Simulation summary

crystal	system	theory	minimum center–ligand bond length r(As–H) [Å]	longest As–H distance from the central atom to a ligand [Å]	arsenic–nitrogen distance [Å]	angle H-As-H [degrees]	smallest angle between As–H and As–N bonds at the same As atom [degrees]	widest angle at arsenic between As–H and As–N bonds [degrees]
gaseous AsH2(NiPr2)	name: (diisopropylamino)arsine	ωB97X-D3(BJ)	1.522	1.536	1.834	92	96	100